Task: estimate the r2SCAN result for a (010)-oriented surface of orthorhombic Sc5As4Te (space group Immm) (remark: on (010), N next to Sc, H to As and Sc).
Answer: barrier to splitting adsorbed NH3 in r2SCAN 1.60 eV, barrier to splitting gaseous NH3 in r2SCAN 0.46 eV, energy of NH3's fragments side by side in r2SCAN 0.42 eV and transition-state energy for splitting NH3 in r2SCAN 0.46 eV

Task: estimate the r2SCAN result for a (31-1)-oriented surface of monoclinic TaY3N4 (space group C2/m) (remark: on (31−1), N next to Y, H to N and Y).
Answer: barrier to splitting adsorbed NH3 in r2SCAN 0.53 eV and transition-state energy for splitting NH3 in r2SCAN -0.25 eV

Task: estimate the r2SCAN result for a (010)-oriented surface of monoclinic GaY5SiS3 (space group Cm) (remark: on (010), N next to Y, H to Ga and Y).
Answer: barrier to splitting adsorbed NH3 in r2SCAN 0.98 eV and transition-state energy for splitting NH3 in r2SCAN -0.01 eV

Task: estimate the r2SCAN result for the (112) surface of Ba5Ge3O (space group P4/ncc) (remark: on (112), N next to Ba, H to Ba and O).
Answer: barrier to splitting adsorbed NH3 in r2SCAN 0.51 eV and transition-state energy for splitting NH3 in r2SCAN -0.18 eV

Task: estimate the r2SCAN result for a (100)-oriented surface of cubic SnCoHf (space group F-43m) (remark: on (100), N next to Co and Hf, H to Co).
Answer: barrier to splitting adsorbed NH3 in r2SCAN 0.83 eV and transition-state energy for splitting NH3 in r2SCAN -0.21 eV